Calculated properties

With r2SCAN, we obtain for Al2 Ga1 In3 N6 (space group P3m1) ((10-10)-plane biaxial strain: +0.5%) a lattice constant c of 16.45 Å, a density of 5.783 g/cm³, a mean distance to the nearest neighbour of 1.993 Å, a shortest distance from Al to its first shell of neighbours of 1.881 Å, a longest distance from Al to its first shell of neighbours of 2.005 Å and a strain normal to the (10-10) plane of -0.389 %.

Calculations on Hf1 O8 Ti3 (space group P3m1) with PBE (remark: doubtful) yield a lattice constant c of 9.888 Å and a mean distance from the Hf site to its 4 nearest neighbours of 1.940 Å.

Calculations on Sr2MnFeO6 (space group P4/mmm) (+0.8% biaxial strain in the (100) plane) with PBEsol yield a lattice constant c of 3.813 Å, a density of 5.728 g/cm³, a mean distance to the nearest neighbour of 2.059 Å, a shortest distance from Mn to its first shell of neighbours of 1.907 Å, a longest distance from Mn to its first shell of neighbours of 1.909 Å and a strain normal to the (100) plane of -0.488 %.

With PBE, we obtain for STO (space group R3m) ((11-20)-plane biaxial strain: +1.5%) a lattice constant c of 6.963 Å and a density of 4.832 g/cm³. As measured, unstrained SrTiO3 (Pm-3m) has a density of 5.13 g/cm³ (synthetic).

With PBEsol, we obtain for beta-quartz silicon dioxide ((10-10)-plane biaxial strain: -1.2%) a lattice constant c of 5.521 Å, a density of 2.399 g/cm³, a mean distance to the nearest neighbour of 1.621 Å, a shortest distance from Si to its first shell of neighbours of 1.619 Å, a longest distance from Si to its first shell of neighbours of 1.623 Å and a strain normal to the (10-10) plane of 1.265 %. In the lab, unstrained SiO2 (high quartz (hexagonal, called α in source), P6222) shows a density of 2.533 g/cm³ (high-temperature form). In the lab, unstrained SiO2 (β-quartz, P6222) shows a = 5.01, c = 5.446 Å.

Calculations on Co3 Ir2 Si10 (space group R-3m) ((010)-plane biaxial strain: -2.4%) with PBEsol yield a lattice constant c of 46.92 Å, a density of 7.037 g/cm³, a mean distance to the nearest neighbour of 2.271 Å, a shortest distance from Ir to its first shell of neighbours of 2.400 Å, a longest distance from Ir to its first shell of neighbours of 2.472 Å and a strain normal to the (010) plane of 2.630 %.

Calculations on LaMnZn2 (space group P4/mmm) (-1% uniaxial strain along [100]) with PBEsol yield a lattice constant c of 7.179 Å, a density of 7.370 g/cm³, a mean distance to the nearest neighbour of 2.752 Å, a shortest distance from La to its first shell of neighbours of 3.164 Å, a longest distance from La to its first shell of neighbours of 3.589 Å and a mean transverse strain of 0.416 %.

With PBE, we obtain for K3CO3F (space group R-3c) (+1% biaxial strain in the (10-10) plane) a lattice constant c of 16.59 Å, a density of 2.373 g/cm³, a mean distance to the nearest neighbour of 1.973 Å, a shortest distance from C to its first shell of neighbours of 1.304 Å, a longest distance from C to its first shell of neighbours of 1.304 Å and a strain normal to the (10-10) plane of -0.893 %. Measurements on unstrained K3CO3F (R-3c) find a = 7.418, c = 16.392 Å.